DFT results

Within r²SCAN + T-matrix and Boltzmann transport, Si-site Be in 3C-silicon carbide (space group F-43m) (q = -2, no scattering by free electrons or holes) (remark: this method missed its lab check on dopants that give free carriers; the defect's scattering is probably a little low; the change in the bonds probably reaches beyond the atoms calculated) is found to have a κ_lat(300 K) at a defect concentration of 1×10¹⁷ cm⁻³ of 505 W/(m·K), a lattice thermal conductivity κ_L (300 K, 1e18 defects/cm³) of 503 W/(m·K), a lattice thermal conductivity at 300 K for a defect concentration of 1 × 10¹⁹ cm⁻³ of 488 W/(m·K), a lattice thermal conductivity at 300 K for a defect concentration of 1 × 10²⁰ cm⁻³ of 394 W/(m·K) and a lattice thermal conductivity κ_L (300 K, 1e21 defects/cm³) of 214 W/(m·K).